{"formula": "FeSi-type ruthenium monosilicide", "sg": "P2_13", "case": "K interstitial defect", "xc": "r2SCAN", "remark": "the guest may have taken a host atom's site; this charge state isn't settled", "closest potassium–ruthenium distance, charge state -1 [Å]": 2.46}